compound & space group & system & theory & remark & result & expt. \\
\hline
AgLa3GeSe7 & P63, no. 173 & - & DFT-HSE06 & - & total magnetic moment per atom 0.00 μ_B/atom & - \\
NdAgAs2 & P4/nmm & - & DFT-r2SCAN & - & ΔE$_{f}$ -0.89 eV atom⁻¹ & - \\
orthorhombic Ga$_{3}$SiCN$_{3}$ & Pmn2$_{1}$ & - & HSE06+D3 & - & theoretical electronic band gap 3.67 eV & - \\
orthorhombic PtGeS & Pca2$_{1}$ & - & DFT-r2SCAN & - & E$_{b}$ (hydrogenic acceptor) 14.9 meV; effective acceptor Bohr radius a$_{A}$ 22.9 Å; donor level depth E$_{C}$ − E$_{D}$ (hydrogenic model) 8.1 meV; a$_{B}$* of a hydrogen-like donor 43.2 Å; static dielectric constant for point-charge screening 20.7 & - \\
monoclinic Ti$_{3}$SnO$_{8}$ & P2/m & - & DFT-r2SCAN & - & calculated density 4.99 g/cm³; E$_{hull}$ (compound itself excluded from the hull) 26 meV per atom; cohesive energy E$_{c}$ 6.27 eV atom⁻¹ & - \\
Na3GeTe3 & P21/c & - & DFT-HSE06 & - & theoretical electronic band gap 2.06 eV & - \\
Mn2Ir & P4/mmm & - & DFT-r2SCAN & - & modulus of elasticity in shear 102 GPa; elastic modulus 251 GPa & - \\
chalcopyrite ZnGeP2 & I-42d & - & DFT-r2SCAN & - & electron effective mass in the lightest direction 0.32 m0; electron effective mass in the heaviest direction 0.48 m0; vertical energy gap from the conduction band edge to the next band up 0.36 eV; minimum CB to CB+1 separation ΔE$_{min}$ around the CBM 0.00 eV; magnitude of the exchange splitting of the conduction band edge 0.00 eV; m$_{h}$* along the lightest direction 0.37 m0 & hole mass 0.5 m_e (chalcopyrite) \\
Gd2NiPtO6 & P21/c & - & DFT-r2SCAN & - & volume 11.7 Å3/atom & - \\
Co3Ni & P63/mmc & (0001) surface & DFT-r2SCAN & on (0001), O next to Co, H to Co and Ni & DFT-r2SCAN reaction barrier for H$_{2}$O dissociation from the adsorbed molecular precursor 0.82 eV; E$_{a}$(H$_{2}$O(g) dissociative adsorption, r2SCAN) 0.48 eV; adsorption energy ΔE$_{ads}$ of H$_{2}$O dissociated into neighboring fragments, calculated with r2SCAN -0.93 eV; H$_{2}$O dissociation TS energy (r2SCAN) 0.483 eV & - \\
monoclinic Zn$_{4}$O(AsO$_{4}$)$_{2}$ & P2$_{1}$/c & - & DFT-r2SCAN & - & compression modulus 107 GPa & - \\
triclinic Lu$_{17}$PdAl$_{6}$O$_{36}$ & P1 & - & DFT-r2SCAN & - & compression modulus 174 GPa & - \\